Within RPBE, a near-interface Si dangling bond with two C and one N back-bonds at nitrided SiO$_{2}$ on 4H-SiC(11$\bar{2}$0) (0.6 Å into the 4H-SiC from interface 1, total charge 0, reaction: Si-H → bare Si + H on a nearby anion) (remark: one path at one site in one model; the products have a lower arrangement; the same calculation in HSE06 missed its lab check) is found to have a reverse barrier of 0.60 eV and a reaction energy (final less initial state) of 2.05 eV.
Within r2SCAN meta-GGA, Si dangling bond with two Si and one O back bonds near the Si(001)/Al$_{2}$O$_{3}$ interface (0.6 Å into the Si from interface 1, the upper (001) face of Si against Al2O3, total charge +1, reaction: Si-H + H in a bond of the channel → bare Si + H2) (remark: one path at one site in one model; an end point may not be fully relaxed; more than one step, with one saddle converged; the path dips below its end; the same calculation in HSE06 missed its lab check) is found to have a reverse barrier of 0.66 eV.
Within HSE06-D3(BJ)//r2SCAN+rVV10, the etch step *HfBr3 + HBr(g) → *HfBr3-Br + H (on 1 O) (HBr splitting its H-Br bond; once the site has reacted with 3 HBr) on clean amorphous HfO$_{2}$ surface (cell area 1.19 nm²) (remark: not checked against measurements; a higher saddle may lie on the way; a lower path may exist; a surface atom is also pulled from its site; one patch of a glass that a learned potential made; other bonds change too; the product isn't quite the equation's; the saddle covers only a later part of the step; the saddle covers only part of the step; the saddle may be that of another motion) is found to have a reverse barrier of 0.82 eV.
Within HISS, an O vacancy near the interfaces of Hf$_{0.5}$Zr$_{0.5}$O$_{2}$ over SiO$_{2}$ on Si(001) (0.1 Å into the amorphous Hf0.5Zr0.5O2 from interface 2, the first interface of SiO2 with Hf0.5Zr0.5O2, total charge +1, reaction: H in the O vacancy → the vacancy + H on a nearby anion) (remark: one path at one site in one model; the products have a lower arrangement; not checked against measurements) is found to have a reverse barrier of 0.57 eV and a reaction energy (final less initial state) of 1.45 eV.
Within HSE06 hybrid DFT, a Ge dangling bond (backed by three O) near the interface of GeO2 on Ge(001) (3.7 Å into the amorphous GeO2 from interface 2, total charge 0, reaction: Ge-H + H′2 → Ge-H′ + HH′) (remark: one path at one site in one model; the products have a lower arrangement; not checked against measurements) is found to have a reverse barrier of 2.93 eV and a reaction energy (final less initial state) of 0.33 eV.
Within HISS, a regular Si-O bond near the interface of HfO2/SiO2 on Si0.75Ge0.25(001) strained to Si (0.5 Å into the amorphous SiO2 from interface 1, the upper (001) face of Si0.75Ge0.25 against SiO2, total charge 0, reaction: Si-O + H2 → Si-H + H-O) (remark: one path at one site in one model; may include a change elsewhere in the stack; not checked against measurements) is found to have a reverse barrier of 1.22 eV.
Within HSE06 hybrid DFT, a threefold-coordinated N with a dangling bond (bonded to three Ga) near the Al$_{2}$SiO$_{5}$/GaN(0001) interface (1.1 Å into the GaN from interface 2, the N face, (000-1), of GaN against Al2SiO5, total charge +1, reaction: among the atoms of N-H + H on an anion, a step that breaks N-H, Al-O, O-H, O-Al, Al-O and Al-O and forms N-H, Al-O, O-Al, Al-O, O-Al and O-H) (remark: one path at one site in one model; a more direct path may be much lower; an end point may not be fully relaxed; more than one step, with one saddle converged; not checked against measurements) is found to have a reverse barrier of 2.53 eV.
near-interfacial V_O in an amorphous HfO$_{2}$/In$_{3}$GaZn$_{2}$O$_{8}$ bilayer, both layers amorphous (0.5 Å into the amorphous In3GaZn2O8 from interface 1, total charge +2, reaction: H in the O vacancy + H on a nearby anion → the vacancy + H2) was studied in r2SCAN meta-GGA (remark: one path at one site in one model; not checked against measurements), where its reverse barrier equals 0.12 eV.